Formula & Space group & Method & Modulus of rigidity [GPa] & Elastic modulus [GPa] & Poisson's ratio & ρ [g/cm^3] & Hydrostatic bulk modulus [GPa] & Elastic anisotropy index Aᵁ & experiment \\
\hline
MnCo$_3$Al$_2$ & #123 & r2SCAN & 124 & 304 & 0.22 & 6.87 & 184 & 0.39 & - \\
Zr$_5$TiIn$_6$ & #71 & r2SCAN & 54.3 & 138 & 0.27 & 7.67 & 98.2 & 0.84 & - \\
NiGeS$_3$ & #12 & r2SCAN+rVV10 & 16.4 & 41.6 & 0.27 & 3.74 & 21.8 & 6.4 & - \\
uranyl iodate & #14 & r2SCAN & 20.4 & 49.0 & 0.20 & 5.75 & 24.5 & 4.9 & UO2(IO3)2 (phase not stated): density 5.2 g/cm³ (288 to 298 K) \\
BaSrAgBi & #216 & r2SCAN+rVV10 & 19.8 & 49.5 & 0.25 & 6.60 & 33.4 & 0.11 & - \\
Mn7SnN2 & P4/mmm & r2SCAN & 65.7 & 162 & 0.24 & 6.71 & 102 & 0.07 & - \\
Ca$_3$In$_{11}$ & #71 & r2SCAN & 9.2 & 25.8 & 0.40 & 6.06 & 42.3 & 0.69 & - \\
Y$_2$CuP$_2$O & #12 & r2SCAN & 48.9 & 127 & 0.30 & 5.07 & 99.5 & 1.2 & - \\
SrMn3P2 & C2/m & r2SCAN & 31.3 & 76.5 & 0.22 & 4.73 & 35.3 & 3.4 & - \\
Zr$_4$GeC$_2$Bi & #187 & r2SCAN & 75.3 & 191 & 0.27 & 7.87 & 136 & 0.06 & - \\
MgHfAu4 & C2/m & r2SCAN & 46.9 & 126 & 0.34 & 15.3 & 132 & 1.9 & - \\
La$_4$AgGa$_3$ & #123 & r2SCAN & 22.7 & 59.8 & 0.32 & 6.66 & 54.7 & 0.68 & - \\
LiMgPdSn & #216 & r2SCAN & 40.8 & 105 & 0.29 & 6.32 & 82.8 & 2.4 & - \\
WCr$_8$ & #139 & r2SCAN & 122 & 276 & 0.13 & 8.39 & 124 & 0.18 & - \\
MgZnGa5 & P4/mmm & r2SCAN & 10.1 & 28.6 & 0.42 & 5.78 & 59.7 & 4.2 & - \\
sodium iron trifluoride & #62 & r2SCAN+U & 25.2 & 67.6 & 0.34 & 3.72 & 70.1 & 0.45 & - \\